Relaxed structures from a DFT study of MoO2Cl2 adsorbed on Mo(321) precovered with 5.4 Si per nm²

They can include metastable forms and reference structures, such as a clean host or a free molecule. Learned potentials proposed many of the starting structures, and made any amorphous part.

A slab (Cl2Mo67O2Si6), relaxed in rev-vdW-DF2 with the first 30 atoms held:
77
Lattice="9.9571 0 0 -1.9914 11.1768 0 0 0 25" pbc="T T F"
Mo 0 0 6
Mo 7.966 1.863 6
Mo 5.974 3.726 6
Mo 3.983 5.588 6
Mo 1.991 7.451 6
Mo 0 9.314 6
Mo 2.987 0.532 6.841
Mo 0.996 2.395 6.841
Mo 8.961 4.258 6.841
Mo 6.97 6.121 6.841
Mo 4.978 7.983 6.841
Mo 2.987 9.846 6.841
Mo 5.974 1.065 7.683
Mo 3.983 2.927 7.683
Mo 1.991 4.79 7.683
Mo 0 6.653 7.683
Mo 7.966 8.516 7.683
Mo 5.974 10.379 7.683
Mo 8.961 1.597 8.525
Mo 6.97 3.46 8.525
Mo 4.978 5.322 8.525
Mo 2.987 7.185 8.525
Mo 0.996 9.048 8.525
Mo -0.996 10.911 8.525
Mo 3.983 0.266 9.366
Mo 1.991 2.129 9.366
Mo 0 3.992 9.366
Mo 7.966 5.854 9.366
Mo 5.974 7.717 9.366
Mo 3.983 9.58 9.366
Mo 6.959 0.791 10.195
Mo 4.979 2.658 10.174
Mo 2.991 4.525 10.186
Mo 0.999 6.399 10.194
Mo -0.985 8.258 10.215
Mo 6.974 10.103 10.197
Mo 0.026 1.323 11.003
Mo 8.018 3.189 11.056
Mo 6.029 5.054 11.061
Mo 4.038 6.915 11.076
Mo 2.049 8.78 11.095
Mo 0.063 10.643 11.09
Mo 3.021 1.847 11.899
Mo 1.04 3.691 11.879
Mo -0.949 5.553 11.891
Mo 7.018 7.405 11.912
Mo 5.022 9.29 11.919
Mo 2.998 11.145 11.957
Mo 5.937 2.416 12.629
Mo 7.959 0.55 12.668
Mo 3.968 4.249 12.669
Mo 1.981 6.11 12.673
Mo 0.003 7.998 12.719
Mo 7.966 9.877 12.713
Mo 1.025 1.105 13.531
Mo 8.968 2.908 13.538
Mo 7.008 4.741 13.611
Mo 5.034 6.622 13.604
Mo 3.045 8.5 13.634
Mo 1.015 10.356 13.662
Mo 0.053 5.265 14.292
Mo 8.008 7.103 14.294
Mo 6.058 9.094 14.316
Mo 4.091 10.943 14.334
Mo 4.096 1.639 14.435
Mo 2.023 3.464 14.415
Si 6.89 2.206 14.97
Si 4.94 4.065 15.001
Si 3.001 5.849 14.987
Si 1.059 7.513 14.994
Si -1.194 9.31 15.03
Si 8.792 0.285 15.083
O -0.043 10.196 15.866
Mo 1.541 0.996 15.989
O 9.667 0.606 16.477
Cl 3.81 1.089 16.817
Cl 1.238 3.305 16.768

A slab (Cl2Mo67O2Si6), relaxed in rev-vdW-DF2 with the first 30 atoms held:
77
Lattice="9.9571 0 0 -1.9914 11.1768 0 0 0 25" pbc="T T F"
Mo 0 0 6
Mo 7.966 1.863 6
Mo 5.974 3.726 6
Mo 3.983 5.588 6
Mo 1.991 7.451 6
Mo 0 9.314 6
Mo 2.987 0.532 6.841
Mo 0.996 2.395 6.841
Mo 8.961 4.258 6.841
Mo 6.97 6.121 6.841
Mo 4.978 7.983 6.841
Mo 2.987 9.846 6.841
Mo 5.974 1.065 7.683
Mo 3.983 2.927 7.683
Mo 1.991 4.79 7.683
Mo 0 6.653 7.683
Mo 7.966 8.516 7.683
Mo 5.974 10.379 7.683
Mo 8.961 1.597 8.525
Mo 6.97 3.46 8.525
Mo 4.978 5.322 8.525
Mo 2.987 7.185 8.525
Mo 0.996 9.048 8.525
Mo -0.996 10.911 8.525
Mo 3.983 0.266 9.366
Mo 1.991 2.129 9.366
Mo 0 3.992 9.366
Mo 7.966 5.854 9.366
Mo 5.974 7.717 9.366
Mo 3.983 9.58 9.366
Mo 6.979 0.805 10.209
Mo 4.984 2.655 10.198
Mo 2.979 4.518 10.194
Mo 0.993 6.385 10.174
Mo -0.993 8.25 10.19
Mo 6.973 10.12 10.192
Mo 6.009 5.048 11.016
Mo 0.065 1.32 11.078
Mo 8.025 3.194 11.082
Mo 4.034 6.915 11.061
Mo 2.047 8.779 11.065
Mo 0.058 10.64 11.076
Mo 3.031 1.838 11.918
Mo 1.008 3.697 11.943
Mo -0.973 5.577 11.906
Mo 7.009 7.408 11.889
Mo 5.022 9.277 11.895
Mo 3.037 11.135 11.915
Mo 1.947 6.142 12.625
Mo 7.971 0.548 12.695
Mo 5.978 2.42 12.71
Mo 3.977 4.277 12.672
Mo -0.019 7.979 12.673
Mo 7.952 9.837 12.672
Mo 4.981 6.634 13.543
Mo 1.061 1.04 13.629
Mo 9.025 2.913 13.581
Mo 6.998 4.797 13.588
Mo 3.021 8.476 13.615
Mo 1.049 10.351 13.612
Mo 4.082 1.647 14.321
Mo 2.09 3.493 14.323
Mo 6.026 9.011 14.288
Mo 4.041 10.859 14.297
Mo 0.094 5.354 14.447
Mo 7.994 7.191 14.422
Si 8.98 0.134 14.993
Si 6.792 1.927 15.047
Si 2.865 5.952 14.97
Si 0.94 7.791 15.005
Si -1.009 9.596 14.992
Si 4.717 4.064 15.12
Mo 7.416 4.664 16.058
O 7.596 2.717 16.262
O 5.541 4.481 16.51
Cl -0.225 4.746 16.809
Cl 7.266 7.008 16.78

A slab (Cl2Mo67O2Si6), relaxed in rev-vdW-DF2 with the first 30 atoms held:
77
Lattice="9.9571 0 0 -1.9914 11.1768 0 0 0 25" pbc="T T F"
Mo 0 0 6
Mo 7.966 1.863 6
Mo 5.974 3.726 6
Mo 3.983 5.588 6
Mo 1.991 7.451 6
Mo 0 9.314 6
Mo 2.987 0.532 6.841
Mo 0.996 2.395 6.841
Mo 8.961 4.258 6.841
Mo 6.97 6.121 6.841
Mo 4.978 7.983 6.841
Mo 2.987 9.846 6.841
Mo 5.974 1.065 7.683
Mo 3.983 2.927 7.683
Mo 1.991 4.79 7.683
Mo 0 6.653 7.683
Mo 7.966 8.516 7.683
Mo 5.974 10.379 7.683
Mo 8.961 1.597 8.525
Mo 6.97 3.46 8.525
Mo 4.978 5.322 8.525
Mo 2.987 7.185 8.525
Mo 0.996 9.048 8.525
Mo -0.996 10.911 8.525
Mo 3.983 0.266 9.366
Mo 1.991 2.129 9.366
Mo 0 3.992 9.366
Mo 7.966 5.854 9.366
Mo 5.974 7.717 9.366
Mo 3.983 9.58 9.366
Mo 6.974 0.789 10.197
Mo 4.968 2.653 10.195
Mo 2.988 4.521 10.174
Mo 1 6.388 10.186
Mo -0.993 8.262 10.193
Mo 6.98 10.12 10.214
Mo 7.992 3.185 11.003
Mo 0.063 1.329 11.09
Mo 6.026 5.052 11.055
Mo 4.038 6.917 11.061
Mo 2.046 8.778 11.076
Mo 0.057 10.642 11.095
Mo 1.029 3.709 11.898
Mo -0.952 5.554 11.878
Mo 7.016 7.416 11.891
Mo 5.027 9.267 11.912
Mo 3.03 11.152 11.919
Mo 2.998 1.831 11.957
Mo 3.946 4.279 12.629
Mo 7.966 0.563 12.713
Mo 5.967 2.413 12.668
Mo 1.977 6.112 12.669
Mo -0.01 7.973 12.673
Mo 7.968 9.86 12.719
Mo 8.99 2.968 13.53
Mo 6.977 4.771 13.537
Mo 5.016 6.603 13.611
Mo 3.042 8.484 13.604
Mo 1.053 10.362 13.634
Mo 1.015 1.042 13.662
Mo 4.091 1.629 14.334
Mo 8.018 7.127 14.292
Mo 6.017 8.966 14.294
Mo 4.066 10.956 14.316
Mo 2.104 3.502 14.435
Mo 0.031 5.325 14.414
Si 4.898 4.069 14.97
Si 2.948 5.928 15.002
Si 1.009 7.711 14.987
Si -0.933 9.375 14.994
Si 6.772 11.172 15.03
Si 6.802 2.149 15.082
O -0.041 0.882 15.863
Mo -0.448 2.858 15.989
O 7.678 2.469 16.476
Cl 1.822 2.949 16.816
Cl -0.752 5.166 16.767

A slab (Cl2Mo67O2Si6), relaxed in rev-vdW-DF2 with the first 30 atoms held:
77
Lattice="9.9571 0 0 -1.9914 11.1768 0 0 0 25" pbc="T T F"
Mo 0 0 6
Mo 7.966 1.863 6
Mo 5.974 3.726 6
Mo 3.983 5.588 6
Mo 1.991 7.451 6
Mo 0 9.314 6
Mo 2.987 0.532 6.841
Mo 0.996 2.395 6.841
Mo 8.961 4.258 6.841
Mo 6.97 6.121 6.841
Mo 4.978 7.983 6.841
Mo 2.987 9.846 6.841
Mo 5.974 1.065 7.683
Mo 3.983 2.927 7.683
Mo 1.991 4.79 7.683
Mo 0 6.653 7.683
Mo 7.966 8.516 7.683
Mo 5.974 10.379 7.683
Mo 8.961 1.597 8.525
Mo 6.97 3.46 8.525
Mo 4.978 5.322 8.525
Mo 2.987 7.185 8.525
Mo 0.996 9.048 8.525
Mo -0.996 10.911 8.525
Mo 3.983 0.266 9.366
Mo 1.991 2.129 9.366
Mo 0 3.992 9.366
Mo 7.966 5.854 9.366
Mo 5.974 7.717 9.366
Mo 3.983 9.58 9.366
Mo 6.977 0.787 10.202
Mo 4.984 2.667 10.18
Mo 2.993 4.531 10.191
Mo 0.988 6.386 10.188
Mo -1.004 8.239 10.193
Mo 6.968 10.105 10.192
Mo 2.03 8.774 11.04
Mo 0.051 1.33 11.064
Mo 8.024 3.181 11.08
Mo 6.036 5.056 11.068
Mo 4.04 6.917 11.063
Mo 0.044 10.638 11.054
Mo 3.039 1.838 11.879
Mo 1.031 3.686 11.897
Mo -0.953 5.56 11.94
Mo 3.026 11.141 11.893
Mo 6.998 7.428 11.951
Mo 5.002 9.265 11.958
Mo 7.959 9.857 12.642
Mo 7.938 0.505 12.703
Mo 5.959 2.405 12.653
Mo 3.968 4.274 12.673
Mo 1.988 6.146 12.676
Mo -0.013 8.003 12.689
Mo 1.03 10.418 13.52
Mo 1.048 1.038 13.596
Mo 8.993 2.875 13.624
Mo 7.021 4.74 13.628
Mo 2.938 8.461 13.561
Mo 4.995 6.604 13.656
Mo 4.063 1.592 14.309
Mo 2.033 3.412 14.261
Mo 0.095 5.342 14.328
Mo 7.982 7.188 14.387
Mo 3.972 10.984 14.361
Mo 6.104 9.086 14.498
Si -0.979 9.621 14.946
Si 9.005 0.335 15.008
Si 6.896 2.144 15.003
Si 4.936 3.967 15.002
Si 2.852 5.662 15.045
Si 0.744 7.657 15.083
O 2.2 8.335 15.627
O 4.443 9.535 15.697
Mo 4.156 7.612 15.984
Cl 6.639 7.528 16.56
Cl 3.82 6.467 17.984
